- 4H-SiC, Sc<sub>Si</sub>-F<sub>C</sub> associate, 4H polytype, charge +1, spin 1/2, on the hexagonal site of C and the quasi-cubic site of Si, about Cs symmetry, nucleus: C with 4 Si at 1.87 to 1.89 Å, 4.57 Å from the atom with the most spin: r²SCAN on HSE06 geometries site spin magnetisation (Voronoi-cell integration) 0.020 electrons
- polar orthorhombic HfO<sub>2</sub> (Pca2<sub>1</sub>, orthorhombic), Ti<sub>Hf</sub>-C<sub>O</sub> associate, charge -1, spin 1/2, on the O site with 3 Hf at a mean 2.10 Å, about C1 symmetry, nucleus: Hf with 6 O at 2.03 to 2.29 Å and 1 C at 2.25 Å, 2.25 Å from the atom with the most spin: HSE (remark: this charge is never the stable one; the electron may be partly the host's own) site spin magnetisation (Voronoi-cell integration) 0.009 electrons, integrated d spin density inside the atomic PAW sphere 0.005 electrons
- cubic Y<sub>2</sub>O<sub>3</sub> (Ia-3, cubic), Va<sub>Y</sub>-Si<sub>Y</sub> associate, charge -1, spin 1/2, on the Y site with 6 O at a mean 2.28 Å and the Y site with 6 O at a mean 2.28 Å, about C1 symmetry, nucleus: Si with 4 O at 1.65 to 1.69 Å, part of the defect, 3.04 Å from the atom with the most spin: HSE (remark: this charge is never the stable one) site spin magnetisation (Voronoi-cell integration) -0.003 electrons, net p-electron spin within the atom's projector augmented-wave sphere -0.001 electrons, integrated d spin density inside the atomic PAW sphere -0.001 electrons
- HfZrO<sub>4</sub> (Pc, monoclinic), Sc<sub>Hf</sub>-Ga<sub>Hf</sub> associate, polar orthorhombic phase, Hf and Zr in alternate (001) planes, charge -1, spin 1/2, about C1 symmetry, nucleus: Sc with 7 O at 2.05 to 2.41 Å, part of the defect, 2.41 Å from the atom with the most spin: HSE (remark: this charge is never the stable one) site spin magnetisation (Voronoi-cell integration) -0.007 electrons, net s-electron spin within the atom's projector augmented-wave sphere -0.001 electrons, net p-electron spin within the atom's projector augmented-wave sphere -0.001 electrons, integrated d spin density inside the atomic PAW sphere -0.006 electrons